First-principles data

| Crystal | Symmetry | Case | Method | Remark | Result |
|---|---|---|---|---|---|
| amorphous multicomponent oxide with In, Ga and Zn cations in a mole ratio of 1:3:6 | - | H on metal at an O vacancy holding one H (charge -1; with two electrons trapped on metals) | LAK on r²SCAN geometries | such values missed their lab check, which had only other elements; a learned potential made the glass; some sites may ionize in a larger cell; some sites aren't minima in HSE06; some sites include a lasting rearrangement of the glass; most sites are probably less stable than at charge +1 | site-averaged ²H NMR quadrupolar coupling magnitude C_Q (12 sites) 0.069 MHz; lower end of the range of ²H C_Q magnitudes at 12 sites 0.029 MHz; ²H C_Q magnitude (max. of 12 sites) 0.099 MHz; standard deviation (1σ) of the magnitude of the ²H quadrupolar coupling constant C_Q over 12 sites 0.019 MHz; size of the quadrupole coupling C_Q of ²H (mean over the 4 sites where it's bonded to 1 Ga and 1 Zn) 0.078 MHz; size of the quadrupole coupling C_Q of ²H (mean over the 3 sites where it's bonded to 1 In and 1 Zn) 0.068 MHz |
| Zn/Mo co-doped rocksalt AlN with 12.5% Zn and 4.17% Mo on the cation sites | - | zero stress, one Al40Zn6Mo2N48 special quasirandom structure (SQS) | r²SCAN+rVV10 | - | mean q_B(Al) 2.54 e; mean q_B(Zn) 1.22 e; mean q_B(Mo) 2.37 e; mean q_B(N) -2.37 e |
| InGaZnO4 | P2/m | Os on Ga's site, Ga and Zn ordered in rows, charge +3, spin 1, about Cs symmetry, nucleus: Zn with 4 O at 1.91 to 2.10 Å, 3.32 Å from the atom with the most spin, mean of 2 alike | HSE | the isotropic part lacks core polarization | ⁶⁷Zn isotropic hyperfine interaction A_iso 2.52 MHz; axial component (A∥ − A_iso)/2 of the ⁶⁷Zn hyperfine tensor 0.30 MHz |
| SiHBr2 adsorbed on the Si-terminated NbSi2(10-12) surface | - | - | rev-vdW-DF2 | some starts fell apart, so it may be short-lived | shortest Si–Nb bond length between adsorbate and surface 2.63 Å; shortest Si(adsorbate)–Si(surface) bond length 2.72 Å; shortest H–Nb bond length between adsorbate and surface 1.95 Å; longest Br–Si bond in the adsorbed species 2.33 Å; internal Si-H bond length of the adsorbate 1.63 Å |
| clean (0001) surface of ruthenium | - | reaction [C2H3O2]* + Ru(dmpd)2 → dmpd* + [C2H3O2]Ru(dmpd)* (Ru(dmpd)2 = bis(2,4-dimethylpentadienyl)ruthenium) at a full inhibitor layer of acetic acid (bound by AcOH → C2H3O2* + ½ H2; 7.6 per nm²), supercell area 1.57 nm², p_gas = 10 Pa | transition-state theory on r²SCAN+rVV10 | not checked against measurements; a surface atom is drawn up, over an unknown barrier; from a constrained structure, not a true saddle; its electronic state is in doubt; the final products' energy is unknown; with estimated vibrations | log10 of the net rate per site in s⁻¹ at 150 °C, ignoring competing reactions -94.9; log10 of the net rate per site in s⁻¹ at 250 °C, ignoring competing reactions -77.3; log10 of the net rate per site in s⁻¹ at 350 °C, ignoring competing reactions -65.3 |
| OH/H-terminated Si(100)-(2×1), one OH and one H per dimer with the OH all on one side of the row, with 2.5 OH per nm² replaced by Cl | - | removal of one surface atom as SiCl2(g), lateral cell area of 1.18 nm² | rev-vdW-DF2//r²SCAN+rVV10 | not checked against measurements; an upper bound | removal energy at the easiest site found, with any ligands taken from the surface 5.04 eV |
| indium gallium oxide (amorphous, 1 In per 1 Ga) | - | O atom (bonded to 2 In and 1 Ga at 1.82 to 2.16 Å), non-defective cell, melt-quench realization 2 | HSE06 on r²SCAN geometries | such values missed their lab check; a learned potential made the glass | C_Q(¹⁷O) 5.34 MHz |
| near-interface Si vacancy in a pseudomorphic Si0.75Ge0.25/Si(001) heterostructure | - | Si side of interface 1, 3.4 Å in, site bound to 4 Si | HSE | one site in one model; one charge is only metastable; this method missed its lab check | ε(+2/+1) − E_VBM, Si0.75Ge0.25 -0.16 eV; CTL (+2/+1) depth below the Si0.75Ge0.25 CBM 1.07 eV; ε(+2/+1) − E_VBM, Si 0.10 eV; thermodynamic transition level (+2/+1), energy below the conduction band minimum of Si 1.02 eV |
| clean (110) surface of tungsten | - | reaction HfCl4 → HfCl3* + Cl* at a full inhibitor layer of trimethoxy(phenyl)silane (bound by SiPh(OMe)3 → SiC9H13O3* + ½ H2; 1.3 per nm²), lateral cell area: 1.48 nm² | rev-vdW-DF2//r²SCAN+rVV10 | not checked against measurements | E_TS relative to the separated reactants -0.95 eV; energy barrier with respect to the adsorbed state 0.38 eV; inhibitor-induced shift in transition-state energy (inhibited minus uninhibited surface, each at its best site) 1.67 eV; ΔE_rxn (separated reactants → adsorbed products) -2.17 eV |
| cubic GaAs | - | Zn substituting for Ga, defects of charge -1 at 1 × 10²⁰ cm⁻³, no scattering by free electrons or holes | HSE06 (partly with r²SCAN force constants) + T-matrix and Boltzmann transport | the same calculation in r2SCAN missed its lab check on dopants that give free carriers; the defect's scattering is probably a little low; the change in the bonds probably reaches beyond the atoms calculated | lattice thermal conductivity (T = 300 K, boundary mean free path Λ_b = 20 nm) 6.81 W m-1 K-1; lattice thermal conductivity (T = 300 K, boundary mean free path Λ_b = 100 nm) 15.2 W m-1 K-1; lattice thermal conductivity (T = 300 K, boundary mean free path Λ_b = 1000 nm) 29.1 W m-1 K-1 |
| (110) surface of molybdenum with a 2×1 superstructure of oxygen in threefold hollows at half-monolayer coverage | - | Hf atom (bonded to 3 N and 5 C, and to 2 O of the surface) of intact adsorbed HfCp(NMe2)3, surface coverage 0.89 nm⁻² | PBEsol ΔSCF on r²SCAN+rVV10 geometries | its lab check passed, but had no case like this; its calibration, in a metal, may not carry over; at best metastable, as a reacted form is lower; less sure for a transition metal in a compound | BE(Hf 4f7/2) relative to the Fermi edge with single-line experimental calibration 16.05 eV |
| polar orthorhombic (Pca21) HfO2 with Al on 12.5% of the cation sites and compensating vacancies on 3.12% of the O sites, with the dopants filling adjacent cation planes in turn, normal to the polar phase's c axis | - | stress-free, Hf28Al4O62 cell | r²SCAN+rVV10 | not checked against measurements; uncertain, as one strain is very soft | arithmetic mean of the Voigt and Reuss bulk moduli 185 GPa; polycrystalline shear modulus in the Hill approximation 83 GPa |